Relaxed structures from a DFT study of monolayer HfS2 on a polar monolayer of CuBiP2S6; √3×√3 on 1×1 cells, rotated by 30°, the polar layer strained to fit

They can include metastable forms, forms that only their symmetry keeps from distorting, and reference structures, such as a clean host or a free molecule. Many lattices were held, and may come from another functional.

A free-standing sheet (1 Bi, 1 Cu, 2 P and 6 S atoms), relaxed in r2SCAN+rVV10:
10
Lattice="5.4406 -3.1411 0 5.4406 3.1411 0 0 0 18" pbc="T T F"
S 5.231 -1.211 7.279
S 1.776 -0.783 7.279
S 3.874 1.995 7.279
P 0 0 7.831
Bi 7.254 0 8.731
P 0 0 10.082
Cu 3.627 0 10.348
S 7.111 -2.131 10.719
S 9.171 0.942 10.719
S 5.48 1.189 10.719

A free-standing sheet (1 Bi, 1 Cu, 2 P and 6 S atoms), relaxed in rev-vdW-DF2:
10
Lattice="5.4256 -3.1325 0 5.4256 3.1325 0 0 0 18" pbc="T T F"
S 5.165 -1.19 7.264
S 1.812 -0.745 7.264
S 3.874 1.936 7.264
P 0 0 7.808
Bi 7.234 0 8.698
P 0 0 10.082
Cu 3.617 0 10.383
S 7.09 -2.084 10.736
S 9.111 0.917 10.736
S 5.501 1.166 10.736

A free-standing sheet (1 Bi, 1 Cu, 3 Hf, 2 P and 12 S atoms), loosely relaxed in rev-vdW-DF2:
19
Lattice="5.4256 -3.1325 0 5.4256 3.1325 0 0 0 24" pbc="T T F"
S 5.686 -1.202 7.034
S 9.049 -0.74 7.034
S 6.967 1.942 7.034
P 7.234 0 7.575
Bi 3.617 0 8.46
P 7.234 0 9.849
Cu 0 0 10.193
S 7.32 -1.966 10.506
S 5.489 0.909 10.506
S 8.894 1.057 10.506
S 3.62 -2.09 14.054
S 1.806 1.043 14.054
S 5.426 1.047 14.054
Hf 0 0 15.514
Hf 3.617 0 15.505
Hf 7.234 0 15.507
S 1.811 -1.045 16.962
S 5.425 -1.041 16.962
S 3.615 2.087 16.962

A free-standing sheet (1 Bi, 1 Cu, 3 Hf, 2 P and 12 S atoms), loosely relaxed in rev-vdW-DF2:
19
Lattice="5.4256 -3.1325 0 5.4256 3.1325 0 0 0 24" pbc="T T F"
S 5.686 -1.202 7.27
S 9.049 -0.74 7.27
S 6.968 1.942 7.27
P 7.234 0 7.812
Bi 3.617 0 8.697
P 7.234 0 10.085
Cu 0 0 10.409
S 7.314 -1.968 10.738
S 5.49 0.915 10.738
S 8.899 1.053 10.738
S 1.806 -1.041 13.827
S 5.424 -1.047 13.827
S 3.62 2.089 13.827
Hf 3.618 -2.088 15.284
Hf 1.808 1.043 15.284
Hf 5.425 1.045 15.284
S 0 0 16.739
S 3.617 0 16.736
S 7.234 0 16.734

A free-standing sheet (1 Bi, 1 Cu, 3 Hf, 2 P and 12 S atoms), loosely relaxed in rev-vdW-DF2:
19
Lattice="5.4256 -3.1325 0 5.4256 3.1325 0 0 0 24" pbc="T T F"
S 5.685 -1.2 7.299
S 9.048 -0.742 7.299
S 6.969 1.942 7.299
P 7.234 0 7.84
Bi 3.617 0 8.727
P 7.234 0 10.115
Cu 0 0 10.424
S 7.311 -1.97 10.766
S 5.49 0.918 10.766
S 8.902 1.052 10.766
S 1.805 -1.042 13.796
S 5.425 -1.048 13.796
S 3.621 2.09 13.796
Hf 3.617 0 15.25
Hf 0 0 15.256
Hf 7.234 0 15.253
S 3.615 -2.087 16.707
S 1.811 1.045 16.707
S 5.425 1.041 16.707

A free-standing sheet (1 Bi, 1 Cu, 3 Hf, 2 P and 12 S atoms), loosely relaxed in rev-vdW-DF2:
19
Lattice="5.4256 -3.1325 0 5.4256 3.1325 0 0 0 24" pbc="T T F"
S 5.687 -1.204 7.254
S 9.05 -0.738 7.254
S 6.965 1.942 7.254
P 7.234 0 7.792
Bi 3.617 0 8.677
P 7.234 0 10.064
Cu 0 0 10.449
S 7.325 -1.966 10.723
S 5.486 0.904 10.723
S 8.891 1.062 10.723
S 0 0 13.831
S 3.617 0 13.837
S 7.234 0 13.845
Hf 3.616 -2.086 15.293
Hf 1.811 1.044 15.293
Hf 5.424 1.043 15.293
S 1.807 -1.043 16.746
S 5.426 -1.046 16.746
S 3.618 2.089 16.746

A free-standing sheet (1 Bi, 1 Cu, 3 Hf, 2 P and 12 S atoms), loosely relaxed in rev-vdW-DF2:
19
Lattice="5.4256 -3.1325 0 5.4256 3.1325 0 0 0 24" pbc="T T F"
S 5.686 -1.203 7.034
S 9.05 -0.739 7.034
S 6.966 1.942 7.034
P 7.234 0 7.575
Bi 3.617 0 8.458
P 7.234 0 9.849
Cu 0 0 10.199
S 7.321 -1.966 10.506
S 5.488 0.908 10.506
S 8.894 1.058 10.506
S 3.618 -2.089 14.054
S 1.808 1.043 14.054
S 5.425 1.045 14.054
Hf 1.808 -1.044 15.509
Hf 5.425 -1.045 15.509
Hf 3.618 2.088 15.509
S 0 0 16.963
S 3.617 0 16.962
S 7.234 0 16.961

A free-standing sheet (1 Bi, 1 Cu, 3 Hf, 2 P and 12 S atoms), relaxed in r2SCAN+rVV10:
19
Lattice="5.4406 -3.1411 0 5.4406 3.1411 0 0 0 24" pbc="T T F"
S 5.694 -1.155 7.292
S 9.034 -0.774 7.292
S 7.034 1.929 7.292
P 7.254 0 7.842
Bi 3.627 0 8.723
P 7.254 0 10.095
Cu 0 0 10.492
S 7.315 -1.953 10.731
S 5.532 0.924 10.731
S 8.915 1.029 10.731
S 0 0 13.814
S 3.627 0 13.822
S 7.254 0 13.831
Hf 1.816 -1.047 15.261
Hf 5.439 -1.045 15.261
Hf 3.626 2.092 15.261
S 3.629 -2.095 16.699
S 1.812 1.046 16.699
S 5.441 1.049 16.699

A free-standing sheet (1 Bi, 1 Cu, 3 Hf, 2 P and 12 S atoms), loosely relaxed in rev-vdW-DF2:
19
Lattice="5.4256 -3.1325 0 5.4256 3.1325 0 0 0 24" pbc="T T F"
S 3.693 -1.966 7.037
S 1.877 0.917 7.037
S 5.282 1.049 7.037
Cu 7.234 0 7.389
P 3.617 0 7.691
Bi 0 0 9.075
P 3.617 0 9.964
S 8.782 -1.19 10.508
S 5.429 -0.745 10.508
S 7.491 1.936 10.508
S 1.809 -1.044 14.056
S 5.426 -1.044 14.056
S 3.617 2.088 14.056
Hf 3.617 -2.088 15.509
Hf 1.809 1.044 15.509
Hf 5.426 1.044 15.509
S 0 0 16.963
S 3.617 0 16.963
S 7.234 0 16.963

A free-standing sheet (1 Bi, 1 Cu, 3 Hf, 2 P and 12 S atoms), loosely relaxed in rev-vdW-DF2:
19
Lattice="5.4256 -3.1325 0 5.4256 3.1325 0 0 0 24" pbc="T T F"
S 3.693 -1.967 7.242
S 1.876 0.918 7.242
S 5.282 1.049 7.242
Cu 7.234 0 7.595
P 3.617 0 7.894
Bi 0 0 9.281
P 3.617 0 10.168
S 8.778 -1.189 10.711
S 5.432 -0.743 10.711
S 7.492 1.932 10.711
S 0 0 13.843
S 3.617 0 13.858
S 7.234 0 13.851
Hf 5.426 -1.046 15.306
Hf 9.044 -1.043 15.306
Hf 7.232 2.088 15.306
S 3.617 -2.087 16.759
S 1.809 1.044 16.759
S 5.425 1.043 16.759

A free-standing sheet (1 Bi, 1 Cu, 3 Hf, 2 P and 12 S atoms), loosely relaxed in rev-vdW-DF2:
19
Lattice="5.4256 -3.1325 0 5.4256 3.1325 0 0 0 24" pbc="T T F"
S 3.693 -1.966 7.037
S 1.877 0.917 7.037
S 5.282 1.049 7.037
Cu 7.234 0 7.389
P 3.617 0 7.691
Bi 0 0 9.075
P 3.617 0 9.964
S 8.782 -1.19 10.508
S 5.429 -0.745 10.508
S 7.491 1.936 10.508
S 1.809 -1.044 14.056
S 5.426 -1.044 14.056
S 3.617 2.088 14.056
Hf 0 0 15.509
Hf 3.617 0 15.509
Hf 7.234 0 15.509
S 3.617 -2.088 16.963
S 1.809 1.044 16.963
S 5.426 1.044 16.963

A free-standing sheet (1 Bi, 1 Cu, 3 Hf, 2 P and 12 S atoms), loosely relaxed in rev-vdW-DF2:
19
Lattice="5.4256 -3.1325 0 5.4256 3.1325 0 0 0 24" pbc="T T F"
S 3.693 -1.967 7.277
S 1.875 0.918 7.277
S 5.283 1.05 7.277
Cu 7.234 0 7.633
P 3.617 0 7.928
Bi 0 0 9.319
P 3.617 0 10.201
S 8.773 -1.188 10.743
S 5.436 -0.739 10.743
S 7.494 1.926 10.743
S 0 0 13.799
S 3.617 0 13.824
S 7.234 0 13.812
Hf 3.618 -2.089 15.268
Hf 1.807 1.044 15.268
Hf 5.426 1.046 15.268
S 5.426 -1.045 16.722
S 9.043 -1.043 16.722
S 7.233 2.088 16.722

A free-standing sheet (1 Bi, 1 Cu, 3 Hf, 2 P and 12 S atoms), loosely relaxed in rev-vdW-DF2:
19
Lattice="5.4256 -3.1325 0 5.4256 3.1325 0 0 0 24" pbc="T T F"
S 3.692 -1.967 7.252
S 1.876 0.918 7.252
S 5.283 1.048 7.252
Cu 7.234 0 7.61
P 3.617 0 7.904
Bi 0 0 9.291
P 3.617 0 10.179
S 8.779 -1.187 10.721
S 5.433 -0.744 10.721
S 7.49 1.932 10.721
S 7.231 -2.089 13.842
S 5.427 1.047 13.842
S 9.045 1.042 13.842
Hf 1.808 -1.044 15.298
Hf 5.426 -1.045 15.298
Hf 3.617 2.089 15.298
S 3.617 0 16.749
S 0 0 16.752
S 7.234 0 16.751

A free-standing sheet (1 Bi, 1 Cu, 3 Hf, 2 P and 12 S atoms), relaxed in r2SCAN+rVV10:
19
Lattice="5.4406 -3.1411 0 5.4406 3.1411 0 0 0 24" pbc="T T F"
S 3.666 -1.953 7.291
S 1.917 0.943 7.291
S 5.299 1.01 7.291
Cu 7.254 0 7.667
P 3.627 0 7.925
Bi 0 0 9.28
P 3.627 0 10.179
S 2.06 -1.153 10.725
S 5.409 -0.78 10.725
S 3.412 1.933 10.725
S 7.251 -2.095 13.836
S 9.07 1.045 13.836
S 5.441 1.051 13.836
Hf 0 0 15.279
Hf 3.627 0 15.274
Hf 7.254 0 15.271
S 1.816 -1.048 16.713
S 5.44 -1.045 16.713
S 3.625 2.093 16.713

A free-standing sheet (1 Bi, 1 Cu, 3 Hf, 2 P and 12 S atoms), relaxed in rev-vdW-DF2:
19
Lattice="5.4256 -3.1325 0 5.4256 3.1325 0 0 0 24" pbc="T T F"
S 5.688 -1.204 7.286
S 9.05 -0.737 7.286
S 6.964 1.941 7.286
P 7.234 0 7.828
Bi 3.617 0 8.702
P 7.234 0 10.102
Cu 0 0 10.524
S 7.33 -1.967 10.758
S 5.483 0.901 10.758
S 8.89 1.066 10.758
S 0 0 13.789
S 3.617 0 13.795
S 7.234 0 13.803
Hf 1.811 -1.044 15.251
Hf 5.424 -1.042 15.251
Hf 3.616 2.086 15.251
S 3.619 -2.089 16.705
S 1.807 1.043 16.705
S 5.426 1.046 16.705

A free-standing sheet (1 Bi, 1 Cu, 3 Hf, 2 P and 12 S atoms), relaxed in rev-vdW-DF2:
19
Lattice="5.4256 -3.1325 0 5.4256 3.1325 0 0 0 24" pbc="T T F"
S 3.692 -1.966 7.291
S 1.877 0.919 7.291
S 5.283 1.048 7.291
Cu 7.234 0 7.649
P 3.617 0 7.942
Bi 0 0 9.329
P 3.617 0 10.218
S 8.779 -1.187 10.759
S 5.434 -0.745 10.759
S 7.489 1.932 10.759
S 3.62 -2.09 13.799
S 1.805 1.042 13.799
S 5.425 1.048 13.799
Hf 7.234 0 15.25
Hf 0 0 15.258
Hf 3.617 0 15.256
S 1.81 -1.046 16.708
S 5.426 -1.042 16.708
S 3.615 2.088 16.708

A free-standing sheet (1 Bi, 1 Cu, 2 P and 6 S atoms), relaxed in optB86b-vdW:
10
Lattice="5.4187 -3.1285 0 5.4187 3.1285 0 0 0 18" pbc="T T F"
S 5.156 -1.187 7.266
S 1.813 -0.744 7.266
S 3.868 1.93 7.266
P 0 0 7.809
Bi 7.225 0 8.7
P 0 0 10.08
Cu 3.612 0 10.362
S 7.084 -2.081 10.734
S 9.098 0.918 10.734
S 5.493 1.163 10.734

A free-standing sheet (1 Bi, 1 Cu, 3 Hf, 2 P and 12 S atoms), relaxed in optB86b-vdW:
19
Lattice="5.4187 -3.1285 0 5.4187 3.1285 0 0 0 24" pbc="T T F"
S 5.679 -1.204 7.284
S 9.041 -0.737 7.284
S 6.955 1.941 7.284
P 7.225 0 7.825
Bi 3.612 0 8.701
P 7.225 0 10.097
Cu 0 0 10.502
S 7.32 -1.966 10.753
S 5.475 0.901 10.753
S 8.88 1.065 10.753
S 0 0 13.785
S 3.612 0 13.792
S 7.225 0 13.8
Hf 1.809 -1.043 15.25
Hf 5.418 -1.041 15.25
Hf 3.611 2.084 15.25
S 3.614 -2.087 16.706
S 1.805 1.042 16.706
S 5.419 1.045 16.706

A free-standing sheet (1 Bi, 1 Cu, 3 Hf, 2 P and 12 S atoms), relaxed in optB86b-vdW:
19
Lattice="5.4187 -3.1285 0 5.4187 3.1285 0 0 0 24" pbc="T T F"
S 3.686 -1.966 7.289
S 1.873 0.92 7.289
S 5.279 1.046 7.289
Cu 7.225 0 7.67
P 3.612 0 7.94
Bi 0 0 9.323
P 3.612 0 10.214
S 8.767 -1.183 10.754
S 5.429 -0.744 10.754
S 7.478 1.927 10.754
S 3.616 -2.087 13.796
S 1.803 1.041 13.796
S 5.419 1.047 13.796
Hf 7.225 0 15.249
Hf 0 0 15.258
Hf 3.612 0 15.255
S 1.808 -1.044 16.71
S 5.419 -1.041 16.71
S 3.61 2.085 16.71
